First-principles data

According to DFT (PBE), Hf3Nb4 [Fmm2, no. 42] (-0.5% uniaxial strain along [010]) has a maximum distance from Nb to its first-shell neighbors of 3.466 Å and an average strain perpendicular to the loading direction of 0.177 %. At the DFT (PBE) level, TaNbP2 [C2, no. 5] (+1% biaxial strain in the (010) plane) shows a maximum distance from Nb to its first-shell neighbors of 2.564 Å and a relative change in the (010) interplanar spacing of -0.879 %. At the DFT (PBE) level, TaNbN2 [Pmmn, no. 59] (at 2.5 GPa) shows a maximum distance from Nb to its first-shell neighbors of 2.243 Å and a volume strain ε_V of -0.789 %. According to DFT (PBE), Hf2ZrNbO8 [Pmm2, no. 25] (+1.5% uniaxial strain along [100]) has a maximum distance from Nb to its first-shell neighbors of 2.064 Å and an average strain perpendicular to the loading direction of -0.478 %. At the DFT (PBEsol) level, Ta3NbO10 [Pm, no. 6] (+1.5% biaxial strain in the (100) plane) shows a maximum distance from Nb to its first-shell neighbors of 2.249 Å and a relative change in the (100) interplanar spacing of -1.058 %. At the DFT (PBE) level, NbW2Mo [Pmmm, no. 47] (-1.5% biaxial strain in the (001) plane) shows a maximum distance from Nb to its first-shell neighbors of 2.794 Å and a relative change in the (001) interplanar spacing of 1.363 %. According to r2SCAN+D3(BJ), NbReS2Te2 [Pmn21, no. 31] (+2.4% biaxial strain in the (001) plane) has a maximum distance from Nb to its first-shell neighbors of 2.919 Å and a relative change in the (001) interplanar spacing of -2.481 %. At the r2SCAN meta-GGA level, TaNbCN [Pmm2] (+3% uniaxial strain along [010]) shows a maximum distance from Nb to its first-shell neighbors of 2.275 Å and an average strain perpendicular to the loading direction of -0.650 %.